First-principles data

Calculations on the decomposition of surface-bound CH3CH(CH3)OH to surface-bound CH3CH(CH2)OH and H on Ru(0001) with 2.9 coadsorbed CH2CHCH2 per nm² (1.02 nm² cell) with r2SCAN+rVV10//rev-vdW-DF2 (remark: the same calculation in rev-vdW-DF2 missed its lab check on clean surfaces' barriers; any barrier to entering the layer is left out) yield an apparent activation barrier, referenced to the gas-phase reactant of -0.09 eV. Calculations on a Ga atom (bonded to 4 O at 1.81 to 1.89 Å) in amorphous ternary oxide containing indium and gallium in a mole ratio of 1 to 2 (defect-free, quenched sample 7) with HSE06 on r2SCAN geometries (remark: such values missed their lab check; a learned potential made the glass) yield a ⁷¹Ga quadrupolar coupling constant C_Q of 20.9 MHz.